DFT results

Cr2FeP3 (Pnma), (101) surface; DFT-r2SCAN; work function φ 5.1 eV
HfZn3 (Fm-3m), (110) surface; DFT-r2SCAN; work function φ 4.2 eV
GaPtFe (#194), (11-24) facet; DFT-r2SCAN; work function φ 4.6 eV
MnVY2C3 (#12), (31-2) facet; DFT-r2SCAN; work function φ 3.2 eV
V6CSb2Te2 (#166), (10-11) facet; DFT-PBEsol; work function φ 3.9 eV
CoSi (P21/c), (12-1) surface, no spin; DFT-r2SCAN; work function φ 4.9 eV [experiment: CoSi (P213): work function 4.87 eV (polycrystal)]
CoPd5SiB (Pmc21), (110) surface; DFT-r2SCAN; work function φ 4.7 eV
MnPt (P4/mmm), (110) surface; DFT-r2SCAN; work function φ 4.5 eV
FeNb2 (#139), (213) facet; DFT-r2SCAN; work function φ 3.8 eV
Ru3TaB (#221), (211) facet; DFT-r2SCAN; work function φ 4.5 eV
OsW (#51), (111) facet; DFT-r2SCAN; work function φ 4.9 eV
Pd3Ni2 (#139), (107) facet; DFT-r2SCAN; work function φ 4.7 eV
V2BeP (P21/m), (012) surface; DFT-r2SCAN; work function φ 4.6 eV
Bi3SnIn5 (#215), (210) facet; r²SCAN+rVV10; work function φ 4.1 eV
Al3Ni4Mn2 (#139), (112) facet; DFT-r2SCAN; work function φ 4.4 eV
Zn2Y7H10 (#139), (105) facet; DFT-r2SCAN; work function φ 3.2 eV